Simulation summary

Calculations on the InGaP₂(100) [zincblende (110)]/MgO(100) heterointerface with r2SCAN+rVV10 with HSE06 band edges yield a valence-band offset (InGaP₂ minus MgO) of 1.96 eV and a conduction-band offset (InGaP₂ minus MgO) of -2.95 eV.
Calculations on the ZnO(112̄0)/TiO₂(112) [I4₁/amd] heterointerface with r2SCAN+rVV10 with HSE06 band edges yield a valence-band offset (ZnO minus TiO₂) of 0.354 eV and a conduction-band offset (ZnO minus TiO₂) of -0.717 eV. Measurements on the interface of TiO2 with ZnO find a valence band offset of 0.06 eV (ZnO's edge is the higher, nanostructure, ZnO nanosheets on rutile TiO2 nanowires, XPS) and a conduction band offset of 0.1 eV (ZnO's edge is the higher, nanostructure, ZnO nanosheets on rutile TiO2 nanowires, XPS and optical gaps).